DFT results

gaseous ZrFCl, name: chlorofluorozirconium / B2GP-PLYP-D3(BJ)//ωB97X-D3(BJ) (remark: not a one-electron transition, so may not be a spectrum's first strong band) / vertical ionization energy 7.39 eV
gaseous B(OEt), name: ethoxoboron / B2GP-PLYP-D3(BJ)//ωB97X-D3(BJ) (remark: not checked against measurements) / vertical ionization energy 8.92 eV / AIE 8.60 eV / adiabatic electron affinity (anion is a weakly bound complex of fragments) 0.89 eV / E(neutral) − E(anion) at the optimised anion geometry (weakly bound fragments) 2.64 eV
gaseous BF3(NHMe2), name: (dimethylamine)trifluoroboron / r²SCAN-D4//ωB97X-D3(BJ) (remark: not checked against measurements) / vertical ionization energy 11.45 eV / adiabatic ionization potential (cation consists of loosely bound fragments) 8.94 eV
gaseous InH2(NMe3), name: dihydrido(trimethylamine)indium / ωB97M-V//ωB97X-D3(BJ) (remark: not checked against measurements) / vertical ionization energy 6.35 eV / AIE 5.40 eV / electron affinity (vertical) 0.29 eV / adiabatic EA 0.89 eV / vertical photodetachment energy of the anion 1.31 eV
gaseous CuHCl, name: chlorohydridocopper / ωB97M-V//ωB97X-D3(BJ) (remark: not checked against measurements) / vertical ionization energy 10.87 eV / adiabatic IE with rearrangement upon ionization 7.28 eV
gaseous Mo(CO)4(SMe2), name: tetracarbonyl(dimethyl sulfide)molybdenum / r²SCAN-D4//ωB97X-D3(BJ) (remark: not checked against measurements) / vertical ionization energy 7.66 eV / AIE 7.43 eV / electron affinity (vertical) 1.18 eV / adiabatic EA 1.43 eV / vertical photodetachment energy of the anion 1.61 eV
gaseous Mo(OMe)4, name: tetramethoxomolybdenum / ωB97M-V//ωB97X-D3(BJ) (remark: not checked against measurements; far from the other functionals; a ground state's spin is unsure) / vertical ionization energy 6.77 eV
gaseous SnH3(SiMe3), name: trihydrido(trimethylsilyl)tin / ωB97M-V//ωB97X-D3(BJ) (remark: not checked against measurements) / vertical ionization energy 9.14 eV / AIE 8.21 eV